When scandium arsenate (I4$_1$/a) is calculated with DFT (r2SCAN), the volume per atom is 10.3 A^3/atom.
When PtTl$_2$Br$_4$ (P4/mmm) is calculated with DFT (r2SCAN), the calculated band gap is 1.34 eV.
When TiO2 (C2) is calculated with DFT (r2SCAN), the formation energy per atom is -3.22 eV atom⁻¹. In the lab, TiO2 (phase not stated) shows a formation enthalpy of -944.7 kJ/mol (298 K).
We ran hybrid DFT (HSE06) on Pd(OH)2 (P-3m1) and found that its calculated band gap is 2.74 eV.
We ran r2SCAN+U on NaV3O8 (P21/m) and found that its volume per atom is 12.4 A^3/atom.
We ran DFT (r2SCAN) on Fr2Ba2SbAs (Pmma) and found that its calculated minimum vertical gap between the valence and conduction bands is 1.04 eV.
We ran DFT (r2SCAN) on Ti$_3$AsH (Cmcm) and found that its formation energy per atom is -0.72 eV atom⁻¹.
We ran r2SCAN+rVV10 on Sr$_4$Cs$_2$I$_9$ (P$\bar{1}$) and found that its mass of iodine liberated in step 1 relative to initial sample mass is 43.3 %.